otherwise clean Si₀.₅Ge₀.₅(001)-(2×1) coherently strained to Si (−2.0% strain), reaction H* + H* → H2(g) (recombinative desorption) at neighbouring atoms of two dimers in one row (Ge-H and Ge-H), slab model with a 2.36 nm² lateral cell by r2SCAN+rVV10 (remark: one random arrangement of the alloy) => zero-point correction to the activation barrier -0.11 eV
α-cristobalite SiO2(101) with 2.4 OSiMe3 and 2.4 OH per nm², reaction O-H* + HfCl4 → O-HfCl3* + HCl (first ligand exchange), slab model with a 1.63 nm² lateral cell by r2SCAN+rVV10 => zero-point correction to Ea from the adsorbed state -0.14 eV, ZPE correction to the transition state energy, referenced to the separated reactants -0.10 eV, zero-point energy correction to the adsorption energy before reaction 0.04 eV, ZPE contribution to the overall reaction energy, with reactants and products both at infinite separation -0.11 eV
AlN(101̄0) with adsorbed NH₂ (one per top Al) and H (one per top N), reaction N-AlMeCl* + NH3 → N-AlCl(NH2)* + CH4 (co-reactant's ligand exchange; following N-H* + AlMe2Cl → N-AlMeCl* + CH4; the grafted Al is bonded to one N and one NH2 of the surface), slab model with a 0.93 nm² lateral cell by r2SCAN+rVV10 => zero-point correction to Ea from the adsorbed state -0.14 eV, ZPE correction to the transition state energy, referenced to the separated reactants -0.03 eV, zero-point energy correction to the adsorption energy before reaction 0.11 eV, ZPE contribution to the overall reaction energy, with reactants and products both at infinite separation 0.05 eV
(2×1)-reconstructed Si(100) surface with each dimer atom capped by a single H, etch step (*Si)2(*SiH)SiCl + H2O(g) → (*Si)2SiCl(OH) + *SiH2 (H2O breaking the Si-Si dimer bond), simulation box with 1.18 nm² in-plane area by r2SCAN+rVV10 => ZPE(TS) − ZPE(adsorbed reactant) -0.06 eV, zero-point energy correction to the TS energy with respect to the isolated reactants 0.00 eV, ZPE correction to the reactant adsorption energy 0.06 eV, ΔZPE_rxn (separated reactants → product) 0.02 eV
hydroxylated rutile SnO₂(110) with 4.7 on-top OH and 4.7 bridging OH per square nanometre, reaction O-Sn(NMe2)3* → O-SnH(NMe2)2* + MeN=CH2 (β-hydride elimination; following O-H* + Sn(NMe2)4 → O-Sn(NMe2)3* + HNMe2; the grafted Sn is bonded to one O and one OH of the surface), slab model with a 1.29 nm² lateral cell by r2SCAN+rVV10 (remark: other bonds change too; sensitive to the slab's thickness) => ΔE_ZPE for the forward barrier, measured from the beginning of the path -0.16 eV, zero-point correction to ΔE_rxn, to the separated products -0.19 eV
clean Si(001)-(2×1) with one subsurface C atom just below the reaction site, reaction SiH4(g) → SiH3* + H* (dissociative adsorption) at the two atoms of one dimer (bare Si and bare Si), slab model with a 2.36 nm² lateral cell by r2SCAN+rVV10 => zero-point correction to Ea from the adsorbed state 0.00 eV, ZPE correction to the transition state energy, referenced to the separated reactants 0.03 eV, zero-point energy correction to the adsorption energy before reaction 0.03 eV, change in zero-point energy from the separated reactants to the product 0.07 eV
amorphous HfO2 with 6.7 OH per nm², reaction O-H* + MoO2Cl2 → O-MoO2Cl* + HCl (first ligand exchange), 1.19 nm² cell by r2SCAN+rVV10 (remark: one patch of a glass that a learned potential made; the saddle may be that of another motion) => zero-point correction to Ea from the adsorbed state -0.13 eV, ZPE correction to the transition state energy, referenced to the separated reactants -0.08 eV
Si₃N₄(0001) (β phase) covered by NH₂ at 6.0 per nm² and NH at 6.0 per nm², etch step (*N)2(*NH)Si(NH2) + H2O(g) → (*N)2Si(NH2)(OH)···*NH2 (H2O adding across the Si-N back bond (to *NH)), periodic surface cell, 1.50 nm² in area by r2SCAN+rVV10 => zero-point vibrational energy correction to the barrier from the adsorbed state -0.08 eV, ZPE correction to the transition-state energy (vs. separated reactants) 0.01 eV, zero-point correction to the adsorption energy before reaction 0.09 eV, ΔE_ZPE for the reaction, from isolated reactants to product 0.17 eV
Ge(001)-(2×1):H at an in-plane strain of −1.5%, reaction H* + H* → H2(g) (recombinative desorption; both atoms leave one Ge atom) with both atoms from the first of two neighbouring top atoms that aren't dimerised (GeH-H and GeH-H), slab model with a 2.48 nm² lateral cell by r2SCAN+rVV10 => zero-point correction to the activation barrier -0.11 eV, zero-point correction to ΔE_rxn, to the separated products -0.13 eV
hydroxylated α-Al₂O₃(0001) surface (15.3 bridging OH nm⁻²), reaction O-SiMe3* + NH3 → O-H* + SiMe3(NH2) (inhibitor's displacement; following O-H* + SiMe3(NMe2) → O-SiMe3* + HNMe2; the grafted Si is bonded to one O of the surface), slab model with a 1.37 nm² lateral cell by r2SCAN+rVV10 => zero-point correction to Ea from the adsorbed state 0.04 eV, ZPE correction to the transition state energy, referenced to the separated reactants 0.12 eV, zero-point energy correction to the adsorption energy before reaction 0.08 eV, ZPE contribution to the overall reaction energy, with reactants and products both at infinite separation -0.02 eV
clean Si(001)-(2×1), reaction AsH3(g) → AsH2* + H* (dissociative adsorption; AsH2 goes to the Si atom and H to the Sb atom) at the two atoms of one dimer (bare Si and bare Sb), slab model with a 2.36 nm² lateral cell by r2SCAN+rVV10 (remark: the adsorbed state is at another site) => zero-point correction to Ea from the adsorbed state -0.12 eV, zero-point energy correction to the adsorption energy before reaction 0.07 eV
Ru(0001) with a terrace Cl density of 1.0 per nm², etch step *RuO2 + *Cl → RuO2Cl(g) (the Ru is an adatom, and takes Cl from the terrace), periodic surface cell, 1.01 nm² in area by r2SCAN+rVV10 (remark: a structure isn't fully relaxed) => ZPE(TS) − ZPE(IS), with IS the start of the reaction path -0.03 eV